Computed values

defect chalcopyrite HgIn2Te4 by DFT-LDA => E_f -0.3 eV atom⁻¹
PtSiCSn (R3m) by DFT (PBE) (remark: doubtful: it includes the strain energy of another functional's geometry) => E_f 0.2 eV atom⁻¹
CSiGe (Cm, no. 8) by SevenNet-0 (machine-learned potential) (remark: doubtful: it relaxed to a cell whose proportions differ from the given one's by over 8%) => E_f 0.4 eV atom⁻¹
HfCSe4 (C2/m) by r²SCAN+SOC (remark: doubtful: it includes the strain energy of another functional's geometry) => E_f -0.1 eV atom⁻¹